First-principles data

| Formula | Case | Method | Remark | ΔBE(Hf 4f) vs. defect-free bulk [eV] |
|---|---|---|---|---|
| baddeleyite-type hafnium oxide | oxygen vacancy defect neighboring oxygen-site nitrogen, charge +3, on the O site with 3 Hf at 2.04 to 2.14 Å, atom: Hf with 5 O at 2.06 to 2.16 Å and 1 N at 2.15 Å, 2.2 Å from the defect | HSE06 ΔSCF on r²SCAN geometries | such values missed their lab check, which had only other elements; the frozen core may make Hf's shifts 10 to 20% too large | 0.51 |